[rev-vdW-DF2//r2SCAN+rVV10] H-terminated Ge(111) (one H per top Ge) with 0.8 O per nm² adsorbed, reaction 1/2 O2(g) → O(surface), 1.25 nm² cell (remark: r2SCAN+rVV10 missed its lab check on metals): integral reaction energy at this coverage, averaged from zero coverage = -2.49 eV
[rev-vdW-DF2//r2SCAN+rVV10] bare Au(111) following oxygen adsorption, 4.6 × 10¹⁴ cm⁻² O added, reaction 1/2 O2(g) → O(surface), 0.87 nm² cell (remark: r2SCAN+rVV10 missed its lab check; a rebuilt layer, which a real surface needn't reach): integral reaction energy at this coverage, averaged from zero coverage = -0.08 eV, coverage-averaged reaction energy, 3.4 nm⁻² → this coverage = 0.00 eV
[r2SCAN+rVV10] rearranged configuration of clean monoclinic ZrO2(001) after F-for-O substitution (11.2 O nm⁻², 2 F per O), reaction O(surface) + 2 HF(g) → 2 F(surface) + H2O(g), 1.07 nm² cell (remark: not checked against measurements; a rebuilt layer, which a real surface needn't reach): integral reaction energy at this coverage, averaged from zero coverage = -2.02 eV, coverage-averaged reaction energy, 8.4 nm⁻² → this coverage = -1.68 eV
[rev-vdW-DF2//r2SCAN+rVV10] restructured form of adsorbate-free C54-TiSi2(001) after adsorbing 7.7 S per nm², reaction 1/2 S2(g) → S(surface), 1.57 nm² cell (remark: not checked against measurements; a rebuilt layer, which a real surface needn't reach): integral reaction energy at this coverage, averaged from zero coverage = -2.49 eV, coverage-averaged reaction energy, 5.1 nm⁻² → this coverage = -2.04 eV
[RPBE//r2SCAN+rVV10] aminated monoclinic HfO2(001), with 3.8 bridging NH2 and 3.8 bridging OH per nm², after adsorbing 3.8 HF per nm², reaction HF(g) → HF(surface, split or whole), 1.05 nm² cell (remark: not checked against measurements; a rebuilt layer, which a real surface needn't reach; the starting surface has a lower form): integral reaction energy at this coverage, averaged from zero coverage = -1.73 eV, coverage-averaged reaction energy, 1.9 nm⁻² → this coverage = -1.32 eV
[r2SCAN+rVV10] bare Rh(100) following chlorine adsorption, 3.5 × 10¹⁴ cm⁻² Cl added, reaction HCl(g) → Cl(surface) + 1/2 H2(g), 1.15 nm² cell (remark: this method missed its lab check; its electronic state is in doubt): integral reaction energy at this coverage, averaged from zero coverage = -1.76 eV
[RPBE//r2SCAN+rVV10] initially bare Ir(100), after adsorbing 10.2 Br per nm², reaction HBr(g) → Br(surface) + 1/2 H2(g), 1.18 nm² cell (remark: r2SCAN+rVV10 missed its lab check): integral reaction energy at this coverage, averaged from zero coverage = -0.34 eV
[(RPA+rSE)@PBEsol//r2SCAN+rVV10] 4H-polytype SiC(0001) with a single H on each top Si atom, after it has adsorbed 6.1 HF per nm², reaction HF(g) → HF(surface, split or whole), 0.98 nm² cell (remark: r2SCAN+rVV10 missed its lab check on metals; a rebuilt layer, which a real surface needn't reach; on the hexagonally stacked one of this polytype's two terraces): integral reaction energy at this coverage, averaged from zero coverage = -1.11 eV
[HSE06//r2SCAN+rVV10] initially clean Si(111)-(2×2) adatom–rest-atom surface after adsorption of 7.8 F atoms per nm², reaction F(g) → F(surface), 1.53 nm² cell (remark: r2SCAN+rVV10 missed its lab check on metals; a rebuilt layer, which a real surface needn't reach): integral reaction energy at this coverage, averaged from zero coverage = -5.43 eV
[RPBE//r2SCAN+rVV10] Cl/β-Si3N4(0001) (reconstructed, no other adsorbates, Cl coverage 5.3 nm⁻²), reaction HCl(g) → Cl(surface) + 1/2 H2(g), 1.50 nm² cell (remark: not checked against measurements; a rebuilt layer, which a real surface needn't reach; its edge-sharing tetrahedra may be unusually reactive): integral reaction energy at this coverage, averaged from zero coverage = -0.90 eV
[RPBE//r2SCAN+rVV10] bare Ag(111) following nitrogen adsorption, 6.9 × 10¹⁴ cm⁻² N added, reaction NH3(g) → N(surface) + 3/2 H2(g), 0.86 nm² cell (remark: r2SCAN+rVV10 missed its lab check; a rebuilt layer, which a real surface needn't reach): integral reaction energy at this coverage, averaged from zero coverage = 3.77 eV
[r2SCAN+rVV10] diamond(100)-(2×1), with one H on each dimer atom, after replacing 7.9 H per nm² by F, reaction H(surface) + HF(g) → F(surface) + H2(g), 1.01 nm² cell (remark: this method missed its lab check on metals): integral reaction energy at this coverage, averaged from zero coverage = 0.72 eV, coverage-averaged reaction energy, 4.0 nm⁻² → this coverage = 0.78 eV